[transition-state theory on optB88-vdW//r2SCAN+rVV10] amorphous HfO2 with 6.7 OH per nm², H2O adsorbed on a full inhibitor layer of benzotriazole (bound by benzotriazole + OH* → C6H4N3* + H2O; 4.2 per nm²), 1.19 nm² cell (remark: r2SCAN+rVV10 missed its lab check on layers' densities and losses; one patch of a glass that a learned potential made): Arrhenius E_a for molecular desorption at 250 °C = 0.90 eV, lg(k_des/s⁻¹), molecular desorption, T = 150 °C = 5.9, lg(k_des/s⁻¹), molecular desorption, T = 250 °C = 7.9, lg(k_des/s⁻¹), molecular desorption, T = 350 °C = 9.3, lg(k_des/s⁻¹), molecular desorption, T = 450 °C = 10.3